Simulation summary

Q: What does PBEsol on HSE06 geometries give for interstitial O next to interstitial O in cubic Y2O3 (space group Ia-3) (charge +1, spin 1/2, about C1 symmetry, nucleus: O with 1 O at 1.46 Å and 3 Y at 2.22 to 2.37 Å, part of the defect, 3.72 Å from the atom with the most spin)?
A: The a$_{iso}$(¹⁷O) is 0.00 MHz, the A$_{dip}$(¹⁷O) (A∥ = A$_{iso}$ + 2A_dip) is -0.95 MHz, the electric quadrupole interaction constant eQV_zz/h of O-17 is -17.8 MHz and the N↑ − N↓ in the atom's Voronoi cell is 0.005 electrons.

Q: What does DD-PBE0 on HSE06 geometries give for F on O's site next to Ga on Hf's site in HfZrO4 (space group Pc) (polar orthorhombic phase, Hf and Zr in alternate (001) planes, charge -1, spin 1/2, on the O site with 2 Hf and 1 Zr at a mean 2.11 Å, about C1 symmetry, nucleus: O with 1 Ga at 1.97 Å, 1 Hf at 2.09 Å and 1 Zr at 2.10 Å, 1.97 Å from the atom with the most spin) (remark: this charge is never the stable one)?
A: The a$_{iso}$(¹⁷O) is -112 MHz, the A$_{dip}$(¹⁷O) (A∥ = A$_{iso}$ + 2A_dip) is -12.0 MHz, the electric quadrupole interaction constant eQV_zz/h of O-17 is -2.71 MHz and the N↑ − N↓ in the atom's Voronoi cell is 0.084 electrons.

Q: What does PBEsol on HSE06 geometries give for the S-Al pair (S$_{\mathrm{O}}$–Al$_{\mathrm{Si}}$) in alpha-quartz silica (space group P3$_2$21, #154) (charge +2, spin 1/2, about C1 symmetry, nucleus: O with 2 Si at 1.59 to 1.64 Å, 3.05 Å from the atom with the most spin)?
A: The a$_{iso}$(¹⁷O) is -8.00 MHz, the A$_{dip}$(¹⁷O) (A∥ = A$_{iso}$ + 2A_dip) is -2.50 MHz, the electric quadrupole interaction constant eQV_zz/h of O-17 is -5.50 MHz and the N↑ − N↓ in the atom's Voronoi cell is 0.017 electrons.

Q: What does HSE06 give for Ti-site vanadium in rutile titanium dioxide (space group P4$_2$/mnm, #136) (charge 0, spin 1/2, about C2v symmetry, nucleus: O with 3 Ti at 1.91 to 2.02 Å, 4.62 Å from the atom with the most spin, mean of 4 alike) (remark: its structure isn't quite that of the measured centre)?
A: The a$_{iso}$(¹⁷O) is -0.30 MHz, the A$_{dip}$(¹⁷O) (A∥ = A$_{iso}$ + 2A_dip) is -0.20 MHz, the electric quadrupole interaction constant eQV_zz/h of O-17 is 1.66 MHz, the asymmetry of the EFG tensor is 0.88 and the N↑ − N↓ in the atom's Voronoi cell is 0.000 electrons.

Task: estimate the HSE06 result for Fe on Ga's site next to Hf on Ga's site in beta-Ga2O3 (space group C2/m) (charge +1, spin 5/2, on the Ga site with 6 O at a mean 2.00 Å and the Ga site with 6 O at a mean 2.00 Å, about C1 symmetry, nucleus: O with 3 Ga at 1.87 to 2.10 Å and 1 Fe at 2.05 Å, 2.05 Å from the atom with the most spin).
Answer: a$_{iso}$(¹⁷O) -9.94 MHz, A$_{dip}$(¹⁷O) (A∥ = A$_{iso}$ + 2A_dip) -2.93 MHz, electric quadrupole interaction constant eQV_zz/h of O-17 -2.57 MHz, asymmetry of the EFG tensor 0.33, N↑ − N↓ in the atom's Voronoi cell 0.089 electrons and N$_s$↑ − N$_s$↓ in the atom's PAW sphere 0.006 electrons

Task: estimate the DD-PBE0 on HSE06 geometries result for the Sc-B pair (Sc$_{\mathrm{Mg}}$–B$_{\mathrm{Mg}}$) in magnesium oxide (charge +1, spin 1/2, about Cs symmetry, nucleus: O with 4 Mg at 1.98 to 2.12 Å and 1 Sc at 2.04 Å, 2.76 Å from the atom with the most spin, mean of 2 alike).
Answer: a$_{iso}$(¹⁷O) -42.7 MHz, A$_{dip}$(¹⁷O) (A∥ = A$_{iso}$ + 2A_dip) -5.00 MHz, electric quadrupole interaction constant eQV_zz/h of O-17 1.57 MHz and N↑ − N↓ in the atom's Voronoi cell 0.045 electrons

Q: What does DD-PBE0 on HSE06 geometries give for the Ge-C pair (Ge$_{\mathrm{Zr}}$–C$_{\mathrm{O}}$) in monoclinic zirconia (space group P2$_1$/c, #14) (charge +1, spin 1/2, on the O site with 4 Zr at a mean 2.21 Å, about C1 symmetry, nucleus: O with 1 C at 1.41 Å and 3 Zr at 2.15 to 2.43 Å, 1.41 Å from the atom with the most spin) (remark: this charge is never the stable one)?
A: The a$_{iso}$(¹⁷O) is -13.6 MHz, the A$_{dip}$(¹⁷O) (A∥ = A$_{iso}$ + 2A_dip) is -21.9 MHz, the electric quadrupole interaction constant eQV_zz/h of O-17 is -7.24 MHz and the N↑ − N↓ in the atom's Voronoi cell is 0.124 electrons.

Q: What does HSE06 give for Sr on La's site next to Y on La's site in hexagonal La2O3 (space group P-3m1) (charge 0, spin 1/2, about C1 symmetry, nucleus: O with 1 Y at 2.24 Å, 1 Sr at 2.45 Å, 2 La at 2.45 to 2.68 Å and 1 O at 2.49 Å, 2.49 Å from the atom with the most spin) (remark: a lower, rearranged state exists)?
A: The a$_{iso}$(¹⁷O) is -44.6 MHz, the A$_{dip}$(¹⁷O) (A∥ = A$_{iso}$ + 2A_dip) is -60.0 MHz, the electric quadrupole interaction constant eQV_zz/h of O-17 is -7.13 MHz, the asymmetry of the EFG tensor is 0.06, the N↑ − N↓ in the atom's Voronoi cell is 0.383 electrons and the N$_s$↑ − N$_s$↓ in the atom's PAW sphere is 0.008 electrons.

Q: What does r2SCAN on HSE06 geometries give for the Ge-Ge pair (Ge$_{\mathrm{Al}}$–Ge$_{\mathrm{Al}}$) in α-alumina (charge -1, spin 1/2, about C1 symmetry, nucleus: O with 3 Al at 1.82 to 1.94 Å and 1 Ge at 2.04 Å, 2.04 Å from the atom with the most spin) (remark: this charge is never the stable one; in a test radical the isotropic part was over 25% off the all-electron value)?
A: The a$_{iso}$(¹⁷O) is -166 MHz and the A$_{dip}$(¹⁷O) (A∥ = A$_{iso}$ + 2A_dip) is -26.1 MHz.

Q: What does PBEsol on HSE06 geometries give for Zn-site Ir (Ir$_{\mathrm{Zn}}$) in zinc oxide (charge 0, spin 3/2, about C3v symmetry, nucleus: O with 4 Zn at 1.97 to 1.98 Å, 3.31 Å from the atom with the most spin)?
A: The a$_{iso}$(¹⁷O) is -1.83 MHz, the A$_{dip}$(¹⁷O) (A∥ = A$_{iso}$ + 2A_dip) is -0.41 MHz, the electric quadrupole interaction constant eQV_zz/h of O-17 is 0.21 MHz and the N↑ − N↓ in the atom's Voronoi cell is 0.009 electrons.

Task: estimate the r2SCAN on HSE06 geometries result for Ta on Hf's site next to Zr on Hf's site in HfO2 (space group Pca21) (charge 0, spin 1/2, about C1 symmetry, nucleus: O with 3 Hf at 2.03 to 2.14 Å, 3.47 Å from the atom with the most spin) (remark: the electron may be partly the host's own; in a test radical the isotropic part was over 25% off the all-electron value).
Answer: a$_{iso}$(¹⁷O) -7.42 MHz and A$_{dip}$(¹⁷O) (A∥ = A$_{iso}$ + 2A_dip) -1.10 MHz

Q: What does DD-PBE0 on HSE06 geometries give for Sn-site Au (Au$_{\mathrm{Sn}}$) in rutile tin dioxide (space group P4$_2$/mnm, #136) (charge 0, spin 1/2, about C2h symmetry, nucleus: O with 1 Au at 2.02 Å and 2 Sn at 2.09 Å, 2.02 Å from the atom with the most spin, mean of 2 alike)?
A: The a$_{iso}$(¹⁷O) is -16.8 MHz, the A$_{dip}$(¹⁷O) (A∥ = A$_{iso}$ + 2A_dip) is -4.01 MHz, the electric quadrupole interaction constant eQV_zz/h of O-17 is 9.26 MHz and the N↑ − N↓ in the atom's Voronoi cell is 0.020 electrons.

Q: What does DD-PBE0 on HSE06 geometries give for Ti-site Co (Co$_{\mathrm{Ti}}$) in tetragonal strontium titanate (charge +1, spin 1, about C1 symmetry, nucleus: O with 1 Co at 1.86 Å, 1 Ti at 2.11 Å and 3 Sr at 2.65 to 2.75 Å, 1.86 Å from the atom with the most spin) (remark: a lower, rearranged state exists; some of the distortion may be the host's own)?
A: The a$_{iso}$(¹⁷O) is -2.71 MHz, the A$_{dip}$(¹⁷O) (A∥ = A$_{iso}$ + 2A_dip) is 7.69 MHz, the electric quadrupole interaction constant eQV_zz/h of O-17 is -9.87 MHz and the N↑ − N↓ in the atom's Voronoi cell is -0.075 electrons.

Task: estimate the DD-PBE0 on HSE06 geometries result for Hf-site Y (Y$_{\mathrm{Hf}}$) in zircon-type hafnium silicate (charge 0, spin 1/2, about C1 symmetry, nucleus: O with 1 Si at 1.66 Å and 2 Hf at 2.11 to 2.82 Å, with the most spin) (remark: the defect's images may have set the spin's place).
Answer: a$_{iso}$(¹⁷O) -55.8 MHz, A$_{dip}$(¹⁷O) (A∥ = A$_{iso}$ + 2A_dip) -92.8 MHz, electric quadrupole interaction constant eQV_zz/h of O-17 -9.81 MHz and N↑ − N↓ in the atom's Voronoi cell 0.573 electrons

Q: What does DD-PBE0 on HSE06 geometries give for Y on Ge's site in alpha-quartz GeO2 (space group P3121) (charge +1, spin 1, about C1 symmetry, nucleus: O with 1 Ge at 1.70 Å and 1 Y at 2.01 Å, 3.03 Å from the atom with the most spin) (remark: a lower, rearranged state exists; the ground state is unsure)?
A: The a$_{iso}$(¹⁷O) is -1.40 MHz, the A$_{dip}$(¹⁷O) (A∥ = A$_{iso}$ + 2A_dip) is -1.36 MHz, the electric quadrupole interaction constant eQV_zz/h of O-17 is -5.36 MHz and the N↑ − N↓ in the atom's Voronoi cell is 0.013 electrons.